| Compound | System | Theory | Remark | Thermodynamic threshold energy at 0 K [eV] |
|---|---|---|---|---|
| gas-phase dissociative ionization e⁻ + PhCN → Ph + CN⁺ + 2 e⁻ | parent molecule: benzonitrile | B2GP-PLYP-D3(BJ)//ωB97X-D3(BJ) | this method's mean absolute error is over its lab check's limit | 19.98 |
| gas-phase dissociative ionization e⁻ + BMeEt → BMe⁺ + C2H5 + 2 e⁻ | - | CCSD(T)//ωB97X-D3(BJ) | not checked against measurements | 11.78 |
| gas-phase ion-pair formation e⁻ + ZrCl(OMe)2 → ZrCl(OMe)⁺ + OCH3⁻ + e⁻ | - | r2SCAN-D4//ωB97X-D3(BJ) | not checked against measurements | 10.05 |
| gas-phase dissociative electron attachment e⁻ + pyrimidine → C4H3N2⁻ (SMILES [c]1cncnc1) + H | - | ωB97M-V//ωB97X-D3(BJ) | not checked against measurements | 3.05 |
| gas-phase DI channel e⁻ + WCl(OH) → 2e⁻ + W(OH)⁺ + Cl | - | PBE0-D3(BJ)//ωB97X-D3(BJ) | not checked against measurements; a ground state's spin is unsure | 11.99 |
| H⁻ formation from gaseous CHF=CF by electron-induced ion-pair dissociation, leaving C2F2⁺ | parent molecule: 1,2-difluorovinyl radical | B2GP-PLYP-D3(BJ)//ωB97X-D3(BJ) | not checked against measurements | 13.13 |
| gas-phase dissociative electron attachment e⁻ + WF6(SMe2) → WF6⁻ + Me2S | - | PBE0-D3(BJ)//ωB97X-D3(BJ) | not checked against measurements | -2.80 |
| gas-phase dissociative electron attachment e⁻ + MgEt(NH2) → Mg(NH2)⁻ + C2H5 | - | PBE0-D3(BJ)//ωB97X-D3(BJ) | not checked against measurements | 1.25 |
| RuO2⁻ + OH channel of dissociative attachment to RuO2(OH) in the gas phase | - | r2SCAN-D4//ωB97X-D3(BJ) | not checked against measurements | 1.40 |
| the gas-phase ion-pair formation e⁻ + BMeBr2 → BBr2⁺ + CH3⁻ + e⁻ | - | r2SCAN-D4//ωB97X-D3(BJ) | not checked against measurements | 11.49 |
| gas-phase dissociative ionization e⁻ + ZnH(SiMe3) → Zn(SiMe3)⁺ + H + 2 e⁻ | - | PBE0-D3(BJ)//ωB97X-D3(BJ) | not checked against measurements | 8.96 |
| loss of O⁻ from BOCl on gas-phase electron attachment to leave neutral BCl | - | B2GP-PLYP-D3(BJ)//ωB97X-D3(BJ) | not checked against measurements | 6.90 |
| loss of F⁻ from SOF2 on gas-phase electron attachment to leave neutral SOF | - | ωB97M-V//ωB97X-D3(BJ) | not checked against measurements | 0.68 |
| gas-phase dissociative ionization e⁻ + GeMe2(OMe)2 → GeMe(OMe)2⁺ + CH3 + 2 e⁻ | - | B2GP-PLYP-D3(BJ)//ωB97X-D3(BJ) | not checked against measurements | 9.92 |
| the gas-phase dissociative electron attachment e⁻ + SiHMe2Cl → SiHMe2⁻ + Cl | - | PBE0-D3(BJ)//ωB97X-D3(BJ) | not checked against measurements | 4.03 |
| Sb⁻ + OH channel in DEA to Sb(OH) in the gas phase | - | B2GP-PLYP-D3(BJ)//ωB97X-D3(BJ) | not checked against measurements | 2.06 |